Relaxed structures from a DFT study of Rh on Hf's site at the I2 stacking fault on (0001) in Hf (P63/mmc)

They can include metastable forms and reference structures, such as a clean host or a free molecule. Learned potentials proposed many of the starting structures, and made any amorphous part.

A guest at one site (Hf119Rh), relaxed in r2SCAN:
120
Lattice="9.5955 -5.54 0 0 11.08 0 -1.5993 -0.9233 25.3368" pbc="T T T"
Hf 6.393 -3.69 2.486
Hf 1.611 -0.912 2.488
Hf 4.778 -0.912 2.488
Hf 7.991 -0.919 2.474
Hf 0.011 1.86 2.488
Hf 6.379 1.86 2.488
Hf 1.594 4.603 2.488
Hf 4.795 4.603 2.488
Hf 7.994 4.621 2.473
Hf -0.004 7.39 2.486
Hf 3.195 7.388 2.474
Hf 3.195 1.85 2.561
Hf 4.794 -2.754 4.997
Hf 8.002 -2.776 4.997
Hf -0.03 -0.012 4.978
Hf 6.415 -0.012 4.979
Hf 7.979 2.764 4.997
Hf 0.007 5.537 4.997
Hf 6.378 5.537 4.997
Hf 3.193 5.57 4.979
Hf 1.592 8.326 4.997
Hf 3.192 0.037 5.054
Hf 1.623 2.755 5.054
Hf 4.762 2.755 5.057
Hf 6.393 -3.689 7.522
Hf 1.543 -0.891 7.514
Hf 4.844 -0.891 7.514
Hf 8.032 -0.944 7.53
Hf -0.004 1.791 7.513
Hf 6.394 1.79 7.514
Hf 1.646 4.65 7.514
Hf 7.952 4.597 7.529
Hf 4.742 4.651 7.514
Hf -0.004 7.39 7.522
Hf 3.194 7.437 7.53
Rh 3.188 1.846 7.978
Hf 3.192 0.012 9.975
Hf 1.601 2.768 9.976
Hf 4.782 2.767 9.972
Hf 8.007 -2.791 10.058
Hf 4.803 -2.741 10.058
Hf -0.043 -0.019 10.066
Hf 6.427 -0.019 10.067
Hf 7.971 2.749 10.057
Hf 0.022 5.539 10.058
Hf 6.361 5.538 10.057
Hf 3.192 5.585 10.067
Hf 1.582 8.339 10.058
Hf 7.981 -4.613 12.635
Hf 6.396 -1.853 12.637
Hf 3.193 -1.833 12.599
Hf 1.6 0.93 12.583
Hf 4.787 0.929 12.583
Hf 8.001 0.927 12.637
Hf 0.004 3.691 12.599
Hf 3.193 3.69 12.583
Hf 6.382 3.691 12.6
Hf 1.588 6.474 12.637
Hf 4.799 6.474 12.637
Hf -0.01 9.227 12.635
Hf 6.391 -3.691 15.18
Hf 1.595 -0.916 15.16
Hf 4.79 -0.916 15.16
Hf 8 -0.926 15.169
Hf -0.001 1.848 15.16
Hf 3.193 1.849 15.151
Hf 6.385 1.848 15.16
Hf 1.597 4.614 15.16
Hf 4.788 4.615 15.16
Hf 7.979 4.613 15.168
Hf -0.007 7.389 15.18
Hf 3.192 7.4 15.169
Hf 7.994 -4.613 17.708
Hf 3.194 -1.842 17.703
Hf 6.391 -1.841 17.708
Hf 1.597 0.928 17.701
Hf 4.792 0.928 17.702
Hf 7.989 0.926 17.709
Hf -0.003 3.696 17.702
Hf 3.194 3.695 17.702
Hf 6.391 3.696 17.702
Hf 1.596 6.464 17.708
Hf 4.792 6.464 17.709
Hf -0.003 9.238 17.708
Hf 6.391 -3.691 20.232
Hf 1.593 -0.92 20.23
Hf 4.792 -0.92 20.228
Hf 7.991 -0.921 20.231
Hf -0.005 1.848 20.23
Hf 3.193 1.849 20.229
Hf 6.39 1.848 20.23
Hf 1.594 4.619 20.228
Hf 4.79 4.619 20.23
Hf 7.99 4.619 20.229
Hf -0.006 7.389 20.232
Hf 3.192 7.39 20.231
Hf 7.994 -4.613 22.765
Hf 3.193 -1.842 22.765
Hf 6.392 -1.843 22.763
Hf 1.595 0.927 22.767
Hf 4.791 0.928 22.765
Hf 7.992 0.926 22.767
Hf -0.004 3.695 22.765
Hf 3.194 3.694 22.765
Hf 6.394 3.698 22.761
Hf 1.595 6.466 22.763
Hf 4.793 6.467 22.767
Hf -0.003 9.238 22.765
Hf 3.193 -3.688 25.29
Hf 6.394 -3.693 25.29
Hf 1.594 -0.912 25.294
Hf 4.791 -0.92 25.286
Hf 7.993 -0.922 25.29
Hf 0.002 1.845 25.294
Hf 3.185 1.845 25.296
Hf 6.389 1.848 25.289
Hf 1.594 4.618 25.285
Hf 4.789 4.618 25.289
Hf 7.991 4.62 25.286
Hf -0.006 7.393 25.29

A guest at one site (Hf119Rh), relaxed in r2SCAN:
120
Lattice="9.5955 -5.54 0 0 11.08 0 -1.5993 -0.9233 25.3368" pbc="T T T"
Hf 6.398 -3.693 2.469
Hf 1.593 -0.919 2.473
Hf 4.797 -0.922 2.478
Hf 7.998 -0.925 2.477
Hf 0.001 1.839 2.473
Hf 3.199 1.847 2.469
Hf 6.4 1.849 2.477
Hf 1.6 4.615 2.478
Hf 4.801 4.618 2.477
Hf 8.004 4.621 2.473
Hf 0.001 7.387 2.469
Hf 3.197 7.389 2.477
Hf 4.799 -2.771 4.989
Hf 8.008 -2.775 4.998
Hf 3.187 -0.007 4.999
Hf 6.398 -0.001 4.999
Hf 1.587 2.764 4.999
Hf 4.796 2.769 4.989
Hf 7.995 2.784 4.998
Hf -0.001 5.541 4.989
Hf 3.198 5.541 4.999
Hf 6.408 5.532 4.998
Hf 1.6 8.323 4.998
Hf -0.001 -0.001 5.067
Hf 6.38 -3.683 7.505
Hf 1.574 -0.909 7.548
Hf 4.788 -0.917 7.531
Hf 7.997 -0.936 7.531
Hf 0 1.817 7.548
Hf 3.217 1.857 7.505
Hf 6.409 1.854 7.53
Hf 1.6 4.605 7.531
Hf 4.81 4.624 7.53
Hf 8.023 4.632 7.549
Hf 0.001 7.367 7.505
Hf 3.188 7.394 7.531
Hf 8.007 2.756 10.049
Hf 6.39 5.556 10.049
Hf 4.77 -2.755 10.069
Hf 7.978 -2.773 10.05
Hf 3.205 0.016 10.05
Hf 6.397 0 10.059
Hf 1.616 2.768 10.05
Hf 4.824 2.785 10.069
Hf -0.001 5.509 10.069
Hf 3.198 5.54 10.059
Hf 1.588 8.295 10.05
Rh -0.006 -0.003 10.609
Hf 8.012 -4.626 12.6
Hf 3.225 -1.861 12.637
Hf 6.422 -1.86 12.606
Hf 1.585 0.915 12.599
Hf 4.773 0.909 12.606
Hf 7.997 0.952 12.606
Hf 0.001 3.723 12.637
Hf 3.174 3.679 12.606
Hf 6.371 3.678 12.636
Hf 4.823 6.45 12.606
Hf 1.6 6.491 12.606
Hf 0 9.252 12.6
Hf 1.596 -0.921 15.143
Hf 0 1.843 15.143
Hf 7.998 4.617 15.142
Hf 6.397 -3.694 15.155
Hf 4.803 -0.922 15.168
Hf 7.99 -0.921 15.168
Hf 3.196 1.845 15.155
Hf 6.395 1.841 15.167
Hf 1.603 4.62 15.168
Hf 4.792 4.618 15.167
Hf 0 7.387 15.155
Hf 3.198 7.38 15.168
Hf 7.998 -4.617 17.698
Hf 3.197 -1.844 17.702
Hf 6.396 -1.846 17.702
Hf 1.599 0.923 17.698
Hf 4.8 0.925 17.701
Hf 7.997 0.922 17.701
Hf 0.001 3.691 17.702
Hf 3.201 3.694 17.701
Hf 6.401 3.696 17.703
Hf 1.599 6.463 17.702
Hf 4.798 6.465 17.701
Hf 0.001 9.235 17.698
Hf 6.397 -3.694 20.221
Hf 1.598 -0.923 20.219
Hf 4.797 -0.924 20.225
Hf 7.996 -0.925 20.223
Hf 0 1.845 20.219
Hf 3.197 1.846 20.22
Hf 6.396 1.847 20.224
Hf 1.599 4.617 20.225
Hf 4.797 4.616 20.224
Hf 7.997 4.617 20.219
Hf -0.001 7.387 20.221
Hf 3.197 7.387 20.223
Hf 7.997 -4.616 22.755
Hf 3.199 -1.845 22.756
Hf 6.397 -1.846 22.756
Hf 1.6 0.924 22.753
Hf 4.8 0.924 22.756
Hf 7.997 0.924 22.754
Hf 0.002 3.693 22.756
Hf 3.2 3.695 22.756
Hf 6.399 3.694 22.756
Hf 1.6 6.463 22.756
Hf 4.798 6.464 22.754
Hf 0.001 9.233 22.755
Hf 6.397 -3.694 25.28
Hf 1.599 -0.923 25.28
Hf 4.798 -0.924 25.282
Hf 7.996 -0.924 25.277
Hf 0 1.846 25.28
Hf 3.198 1.846 25.276
Hf 6.397 1.848 25.28
Hf 1.599 4.617 25.282
Hf 4.798 4.616 25.28
Hf 7.996 4.616 25.283
Hf 0 7.387 25.28
Hf 3.197 7.386 25.277
